formula, symmetry, method, result
ZnMoZrHf, P4mm, r2SCAN, "electrons per atom (filled shells, Hf 5d) 3.2; band centre from the Fermi level (filled shells, Hf 5d) -1.76 eV; electrons per atom (filled shells, Zr 4d) 3.2; band centre from the Fermi level (filled shells, Zr 4d) -1.67 eV; electrons per atom (filled shells, Mo 4d) 5.5; band centre from the Fermi level (filled shells, Mo 4d) -1.56 eV"
Al5AgLa6, Cmmm, r2SCAN, "electrons per atom (filled shells, Al 3p) 2.0; band centre from the Fermi level (filled shells, Al 3p) -1.38 eV"